an N dangling bond (backed by two Si) near the interface of SiO2 on Si3N4 (model 2) (1.6 Å into the amorphous Si3N4 from interface 2) was studied in HSE06 (remark: one site in one model; one charge is only metastable; the glass itself may hold the carrier; this method missed its lab check), where its transition level above valence band of amorphous Si3N4 (+1/0) equals -0.54 eV.